DFT results

cubic strontium zirconium oxide (Sr6ZrO8) (Fm-3m, cubic) by vdW-DF2 -> incompressibility 82 GPa
half-Heusler TiRhSb by PET-MAD-S 1.6 (machine-learned potential) -> incompressibility 143 GPa
cubic hafnium antimonide (HfSb) (P213, cubic) by GGA-PBEsol -> incompressibility 121 GPa
rhombohedral V3PO7 (R3m, rhombohedral) by SevenNet-l3i5 (machine-learned potential) -> incompressibility 131 GPa
triclinic ordered CdAs1.25P0.75 (P1, triclinic) by SevenNet-l3i5 (machine-learned potential) -> incompressibility 46 GPa
NbW2Si6 (I4/mmm) by PET-OMat-S (machine-learned potential) -> incompressibility 196 GPa
monoclinic La6GeTe3S2 (C2/m, monoclinic) by SevenNet-l3i5 (machine-learned potential) -> incompressibility 53 GPa
orthorhombic strontium tin telluride (SrSn2Te3) (Pmc21, orthorhombic) by GGA-PBEsol -> incompressibility 34 GPa
TaW2Mo4 (I4mm) by EAM (force field) -> incompressibility 270 GPa
monoclinic gold silver germanide (Au6Ag5Ge) (C2/m, monoclinic) by MACE-MPA-0 (machine-learned potential) -> incompressibility 100 GPa
tetragonal strontium iron rhodium phosphide (SrFeRhP2) (I-4m2, tetragonal) by MACE-MPA-0 (machine-learned potential) -> incompressibility 83 GPa
rhombohedral Cs5AuAsP (R3m, rhombohedral) by HSE -> incompressibility 17 GPa
tetragonal CaMgAgInSe4 (I-4, tetragonal) by HSE -> incompressibility 42 GPa
Fe4PtPd2Ni3 (P4mm) by PET-OMat-S (machine-learned potential) -> incompressibility 179 GPa
InGa2Te3 (Cm) by PET-OMat-S+D3(BJ) (machine-learned potential) -> incompressibility 23 GPa
orthorhombic Hf-Ti-W compound Hf4TiW (Amm2, orthorhombic) by PET-MAD-S 1.6 (machine-learned potential) -> incompressibility 104 GPa
BSi2As (I-42d) by PET-MAD-S 1.6 (machine-learned potential) -> incompressibility 107 GPa
tetragonal Rh-Co-Ni compound Rh12CoNi3 (P4/mmm, tetragonal) by SevenNet-l3i5 (machine-learned potential) -> incompressibility 262 GPa
rhombohedral Sc-Pd-Ni compound Sc4PdNi3 (R-3m, rhombohedral) by PET-OMat-S (machine-learned potential) -> incompressibility 106 GPa
CaZrSi2O7 (C2) by r²SCAN -> incompressibility 148 GPa
trigonal GaAl2N2P (P3m1, trigonal) by PET-OMAD-S (machine-learned potential) -> incompressibility 132 GPa
PbSO (P213) by SevenNet-0 (machine-learned potential) -> incompressibility 64 GPa
monoclinic barium gallium iron selenide (Ba8Ga3FeSe4) (Cm, monoclinic) by SevenNet-l3i5 (machine-learned potential) -> incompressibility 17 GPa
rhombohedral Ga7P3As4 (R3m, rhombohedral) by PET-MAD-S 1.6 (machine-learned potential) -> incompressibility 69 GPa
tetragonal Zr-Ni compound ZrNi8 (I4/mmm, tetragonal) by SevenNet-0 (machine-learned potential) -> incompressibility 176 GPa
tetragonal Mn2Fe4MgZnN2 (I4/mmm, tetragonal) by r²SCAN -> incompressibility 163 GPa
monoclinic Co-Ni-Al compound CoNi4Al5 (C2/m, monoclinic) by PET-OMat-S (machine-learned potential) -> incompressibility 159 GPa
monoclinic manganese iron cobalt germanide (Mn9Fe3Co2Ge2) (Pm, monoclinic) by MACE-MPA-0 (machine-learned potential) -> incompressibility 120 GPa
tetragonal Fe-Co-Pt-Ni compound Fe3Co3Pt2Ni2 (P4mm, tetragonal) by SevenNet-l3i5 (machine-learned potential) -> incompressibility 156 GPa
tetragonal Y-Pt-Ag compound YPtAg2 (I4/mmm, tetragonal) by PET-OMAD-S (machine-learned potential) -> incompressibility 113 GPa
tetragonal titanium tantalum germanide (Ti2TaGe) (P4/mmm, tetragonal) by PET-MAD-S 1.6 (machine-learned potential) -> incompressibility 134 GPa
Cd3Se2S (F222) by Stillinger-Weber (force field) -> incompressibility 56 GPa